Computed values

crystal; symmetry; system; theory; remark; result
tetragonal (P42/nmc) HfO2 with Ba on 3.12% of the cation sites and compensating vacancies on 1.56% of the O sites; -; clamped to the polar phase's (111) plane at -3% biaxial strain, in its own lowest orientation, one quasi-random Hf31BaO63 cell; r2SCAN+rVV10; the tetragonal cell is distorted, and is tetragonal only on average; "mean q_B(Ba) 1.53 e; mean q_B(Hf) 2.73 e; mean q_B(O) -1.36 e"
(101) surface of α-cristobalite SiO2 with 4.9 Q³ silanols/nm²; -; gain peak (mostly the O-H stretch of OH bonded to Hf) in the infrared difference spectrum (after less before, reacting groups only, field normal to the surface, 20 cm-1 line width) of the step Hf-O-H* + ZrCl4 → Hf-O-ZrCl3* + HCl (earlier: HfCl4 binds at O-H and loses Cl as HCl, then H2O replaces the grafted group's Cl with OH, releasing HCl (three times)), slab model with a cell area of 1.6 nm²; r2SCAN+rVV10; "not checked against measurements; the product may have lower forms"; ΔI_IR gained per cell (equal-height single line) 32 km/mol
Ru(0001) with 4.0 Cl per nm² on its terrace; -; etch step *RuCl2 + *Cl → RuCl3(g) (the Ru is an adatom, and takes Cl from the terrace), 1.01 nm² cell; RPBE//r2SCAN+rVV10; "not checked against measurements; other bonds change too; the open-shell product is less sure"; "reaction energy to the separated products 3.76 eV; reaction energy of the product desorption step 3.34 eV"
free-standing monolayer BiOCl; -; -; rev-vdW-DF2; such values missed their lab check; VBM relative to the vacuum level -7.66 eV
2H-WSe2; -; germanium at the tungsten position; G0W0 from r2SCAN + r2SCAN+rVV10 relaxation energies; "a lower state may be missing; not converged with the cell's size; not checked against measurements"; E(0/-) - E_VBM 0.39 eV
gaseous CH3CHF2; -; name: 1,1-difluoroethane; binary-encounter-Bethe (BEB) theory on Hartree-Fock orbitals with an ωB97M-V threshold; not checked against measurements; energy of the electron-impact ionisation cross-section maximum 101 eV
amorphous InGaZnO4 (cooled at 270 K/ps); -; Zn atom (bonded to 4 O at 1.89 to 2.03 Å), defect-free, quenched sample 6; r2SCAN; "such values missed their lab check; a learned potential made the glass"; "⁶⁷Zn quadrupole coupling constant (C_Q) -19.6 MHz; electric-field-gradient (EFG) asymmetry η 0.80"
Si dangling bond (backed by three N) near the interface of SiO2 on Si3N4 (model 2); -; 5.4 Å from interface 1 on the amorphous Si3N4 side; HISS; "one site in one model; shallow levels aren't counted; the defect moves or rebonds away from this site"; "q(E_F = E_VBM), a-Si3N4 1 e; stable charge state with the Fermi level at the conduction band minimum of a-Si3N4 -1 e"
TiO2 in the rutile structure with Sb on 2 of the Ti sites and N on 2 of the O sites in 8 formula units; -; Imm2 symmetry, lowest in energy of the configurations tested, zero-stress cell, axes as in ideal rutile (a ≤ b), single domain at constant strain and 0 K; LDA; "the same calculation in r2SCAN+rVV10 missed its lab check; functionals disagree on whether it's polar; the cell is polar, so this may be a frozen ferroelectric's response; undoped rutile TiO2 comes out much too soft"; "average total (electronic + ionic) dielectric constant 152; a-axis static dielectric constant 199; static permittivity ε_b 199; static relative permittivity along the c axis 58.1"
otherwise H-saturated 4H-SiC(000-1); -; reaction SiH2(g) + CH3* → CH2(SiH3)* (insertion in a surface bond) at a surface C atom, neighbouring C site occupied by H, cell area 0.98 nm²; transition-state theory on HSE06-D3(BJ)//r2SCAN+rVV10; "not checked against measurements; a structure isn't fully relaxed"; "log10 r (r in s⁻¹ per free site), from the gas phase at 1 Torr and 1100 °C 1.5; log10 r (r in s⁻¹ per free site), from the gas phase at 1 Torr and 1350 °C 1.8; log10 r (r in s⁻¹ per free site), from the gas phase at 1 Torr and 1600 °C 2.0"
Ti in place of one Si atom in the top plane of the Si-terminated NiSi2(111) surface; -; Ti relaxes off the site; r2SCAN+rVV10 on rescaled rev-vdW-DF2 geometries; the same calculation in rev-vdW-DF2 missed its lab check on pure metals; "substitution energy of Ti for Si relative to bulk Ti and bulk Si 0.11 eV; segregation energy relative to the equivalent site 4.6 Å below the surface (negative if this site is favored) 0.59 eV"
ion-pair production in the gas phase (e + Fe(CO)2(NO) → CO⁺ + Fe(CO)(NO)⁻ + e); -; -; ωB97M-V//ωB97X-D3(BJ); "not checked against measurements; spin-contaminated"; thermodynamic threshold energy at 0 K 14.08 eV
amorphous In-Zn oxide (In:Zn = 1:2); -; "In atom (bonded to 6 O; 3.98 Å from the defect) at an O vacancy holding two H (charge 0; as two H on metals; the missing O was bonded to 2 In and 2 Zn; nearest metals Zn at 1.9 Å, In at 2.1 Å, In at 2.2 Å, Zn at 3.0 Å and Zn at 3.3 Å)"; HSE06 on r2SCAN geometries; "such values missed their lab check, which had only other elements; a learned potential made the glass"; QCC C_Q for In-115 -59 MHz
the gas-phase oxidative addition W(CO)5 + SiH4 → WH(SiH3)(CO)5; -; -; PBE0-D3(BJ)//ωB97X-D3(BJ); "the same calculation in ωB97M-V missed its lab check on transition metals' reaction enthalpies; the bond is only partly broken in the product"; enthalpy of reaction at 298 K -89.9 kJ/mol
gaseous NbCl5; -; name: niobium pentachloride; ωB97M-V without VV10//ωB97X-D3(BJ); not checked against measurements; electronic contribution to the mean static polarizability 17.8 Å^3
SiIOC(CH3)(CHC(CH3)(O))* → SiOC(CH3)(CHC(CH3)(O))* + I* on Co/Si-terminated CoSi(100); -; -; rev-vdW-DF2; "not checked against measurements; close to its periodic image, so may depend on the cell's size"; ΔE_rxn (species adsorbed separately) 0.32 eV
cleavage of the Al–Sb bond by aqueous OH⁻ in the Al(OH)2(H2O)-SbH2 cluster model of AlSb; -; 3 more waters included explicitly, 1 mol dm⁻³ etchant, proceeds by hydrolysis; LC-ωPBE-D3(BJ)/SMD//B3LYP-D4; "this method missed its lab check; the change with temperature is unreliable; the metal has fewer neighbors than in many solids, so may react far more easily than its film; the metal may hold too few waters; ωB97M-V's barriers on metals are below measured ones"; per-bond log10 TST rate (rate in s⁻¹) for 1 M etchant at T = 80 °C 11.3
amorphous indium gallium zinc oxide with an atomic ratio of In:Ga:Zn = 1:2:1; -; "In atom (bonded to 4 O and 1 H; to 6 O without the defect; 1.81 Å from the defect) at an O vacancy holding one H (charge -1; as H on metal; the missing O was bonded to 1 In, 1 Ga and 1 Zn; nearest metals In at 2.0 Å, Zn at 2.1 Å, Ga at 2.6 Å, Ga at 3.2 Å and Zn at 3.5 Å)"; r2SCAN; "such values missed their lab check, which had only other elements; a learned potential made the glass; metals trap two of the electrons, and in HSE06 such forms are almost never as stable as charge +1; includes a lasting rearrangement of the glass"; "QCC C_Q for In-115 213 MHz; electric-field-gradient (EFG) asymmetry η 0.30"
amorphous indium gallium zinc oxide with an atomic ratio of In:Ga:Zn = 3:1:2; -; "In atom (with a share of the trapped electrons; neighbours O at 2.10, 2.24 and 2.34 Å; nearest metal Zn at 2.96 Å; 3.68 Å from the defect) at interstitial H (charge -1; as a hydroxyl; nearest metals Zn at 2.4 Å, Zn at 2.4 Å, In at 2.6 Å, In at 2.7 Å and In at 2.9 Å)"; LAK ΔSCF on r2SCAN geometries; "not checked against measurements; a learned potential made the glass; the structure isn't a minimum in HSE06; it may ionize in a larger cell; metals trap two of the electrons, and in HSE06 such forms are almost never as stable as charge +1; includes a lasting rearrangement of the glass; without the cell's charged background, about 0.2 eV higher per unit of positive charge"; In 3d binding energy relative to the average for indium in the defect-free film -0.28 eV
gaseous SiH3OC(CF3)(CHC(CF3)(O)); -; 10 Pa diluted in 100 Pa N2; unimolecular rate theory on r2SCAN-D4//PBE0-D3(BJ); "the same calculation in ωB97M-V missed its lab check on main-group rates; faster routes may be missing"; "log10 of the upper-bound overall first-order rate of one-step unimolecular decomposition in s⁻¹ at 100 °C -5.8; log10 of the upper-bound overall first-order rate of one-step unimolecular decomposition in s⁻¹ at 200 °C -1.2; log10 of the upper-bound overall first-order rate of one-step unimolecular decomposition in s⁻¹ at 300 °C 1.7; log10 of the upper-bound overall first-order rate of one-step unimolecular decomposition in s⁻¹ at 400 °C 3.8; minimum possible temperature for the overall single-step unimolecular decomposition rate to reach 0.01 s⁻¹ 180 °C"
gas-phase dissociative electron attachment e⁻ + CoCp(CO)(PH3) → CoCp(PH3)⁻ + CO; -; -; PBE0-D3(BJ)//ωB97X-D3(BJ); "not checked against measurements; the double hybrid and the other functionals disagree"; thermodynamic threshold energy at 0 K 1.31 eV
single gas-phase pair of neutral Rh and La atoms; -; lowest state identified, negative values mean the lanthanum end is negative; scalar-relativistic r2SCAN; -; "electric dipole moment μ(r = 1.4 Å) 4.64 D; electric dipole moment μ(r = 1.5 Å) 3.98 D; electric dipole moment μ(r = 1.6 Å) 3.55 D; electric dipole moment μ(r = 1.8 Å) 3.36 D; electric dipole moment μ(r = 2 Å) 3.72 D"
clean AlN(000-1)-2×2 with Al adatoms; -; "reaction H2(g) → H* + H* (dissociative adsorption; H goes to the Al adatom and H to the N rest atom) at an adatom and the nearest rest atom (bare Al and bare N), 1.00 nm² cell"; transition-state theory on r2SCAN+rVV10; this method missed its lab check on barriers; "log10 r (r in s⁻¹ per free site), from the gas phase at 1 Torr and 1100 °C 3.0; log10 r (r in s⁻¹ per free site), from the gas phase at 1 Torr and 1350 °C 3.1; log10 r (r in s⁻¹ per free site), from the gas phase at 1 Torr and 1600 °C 3.3"
the reaction MoO2I2(g) + CH3OH(g) → Mo(s) + HCHO(g) + O2(g) + 2 HI(g); -; -; r2SCAN+rVV10//rev-vdW-DF2; this method missed its lab check, putting depositions too far uphill; "electronic energy of reaction 6.71 eV; Gibbs reaction energy at 200 °C, all gases at 1 bar each 5.14 eV; Gibbs reaction energy at 300 °C, all gases at 1 bar each 4.88 eV; Gibbs reaction energy at 400 °C, all gases at 1 bar each 4.63 eV"
gaseous RuBr4⁺; -; doublet, cation of: ruthenium tetrabromide; PBE0-D3(BJ)//ωB97X-D3(BJ); -; ΔE_elec (quartet − doublet) 0.22 eV
F_O in the Ru(0001)/a-Al2O3/Ru(0001) stack; -; 2.4 Å from the outermost electrode layer at interface 1, site with 2 Al + 1 Ru nearest neighbours, areal density 10.5×10¹³ cm⁻²; HSE06; "one site in one model; run without spin"; "number of electrons transferred from the defect to the electrode (Bader) 0.52; Bader charge of the F atom -0.95 e"
zinc-blende GaAs; F-43m; Au on Ga's site; G0W0 from r2SCAN + r2SCAN relaxation energies; "spin-orbit coupling matters here, and is left out; less sure for a partly filled d or f shell; not converged with the cell's size; not checked against measurements"; E(-/2-) - E_VBM 0.87 eV
β-Si3N4(0001) with 6.0 NH2 and 6.0 NH per nm²; -; "reaction N-TaCl4* + NH3 → N-TaCl3(NH2)* + HCl (co-reactant's ligand exchange; following N-H* + TaCl5 → N-TaCl4* + HCl; the grafted Ta is bonded to one N of the surface; one surface proton has also moved), 1.50 nm² cell"; RPBE//r2SCAN+rVV10; "r2SCAN+rVV10 missed its lab check on barriers; other bonds change too; the saddle may be that of another motion"; overall activation energy, largest rise from any state to a later one, with desorption included 1.28 eV
Al(EtCp)Cl2 adsorbed on Al/Ni-terminated NiAl(110); -; -; rev-vdW-DF2; -; "nearest-neighbour Al_ads–Ni_surf distance 2.31 Å; shortest Al(adsorbate)–Al(surface) bond length 3.00 Å; nearest-neighbour Cl_ads–Al_surf distance 2.49 Å; longest C-C bond length in the adsorbate 1.53 Å; d(Al–C) in the adsorbate 2.03 Å; largest Al-Cl bond length inside the adsorbate 2.30 Å"
BaNi2P2; I4/mmm; DFT-r2SCAN optimised crystal structure; r2SCAN+SOC + Boltzmann transport with a constant relaxation time; "the same calculation in r2SCAN missed its lab check on Hall coefficients for a constant mean free path; a component's sign depends on the scattering that is assumed; so anisotropic that a polycrystal's value can lie far from the mean"; "ordinary Hall effect (OHE) coefficient in a weak a-axis magnetic field at 295 K (negative for electrons) -0.789 ×10⁻¹⁰ m³/C; low-field ordinary Hall coefficient R_H at 295 K for B ∥ c -0.260 ×10⁻¹⁰ m³/C; ordinary ⟨R_H⟩ (295 K, B → 0, orientation average) -0.613 ×10⁻¹⁰ m³/C"
amorphous InZnO_x (In/Zn = 1/3); -; hydroxyl's O at interstitial H (charge +1); LAK with a full core hole on r2SCAN geometries; "such values missed their lab check; a learned potential made the glass; some sites include a lasting rearrangement of the glass"; "O K-edge XAS onset energy averaged over 15 sites (at a cross section of 0.25 Mb, broadened by 1 eV, aligned to the experimental ZnO peak) 533.46 eV; oxygen K-edge X-ray absorption threshold, lowest of 15 sites, taken where the cross section reaches 0.25 Mb with 1 eV broadening and calibration against the measured peak of ZnO 532.92 eV; onset energy E_onset of the O K absorption edge at 0.25 Mb (largest of 15 site values, 1 eV broadening, calibrated against the measured ZnO peak) 533.96 eV; variability (1 SD) of the O K-edge absorption threshold across 15 sites 0.32 eV; average O K-edge XAS onset for the 3 atoms with 1 In and 2 Zn nearest neighbors (σ_abs = 0.25 Mb, 1 eV broadening, calibrated against the measured peak of ZnO) 533.45 eV; arithmetic mean of the oxygen K-edge onsets of the 9 sites whose bonding environment is 3 Zn (defined at 0.25 Mb, 1 eV spectral broadening, energy axis calibrated with the measured ZnO peak) 533.61 eV"
pristine RuAl (110) facet; -; "surface Ru atom (bonded to 6 Al and 4 Ru, and to Cl of the adsorbate; 0.1 Å above the adsorbate-free surface's top heavy atom; one of 3 alike) beside intact adsorbed MoOCl4, surface coverage 1.00 nm⁻²"; RPBE ΔSCF on r2SCAN+rVV10 geometries; "its lab check passed, but had no case like this; at best metastable, as a reacted form is lower"; Ru 3d5/2 CLS relative to the substrate component 0.06 eV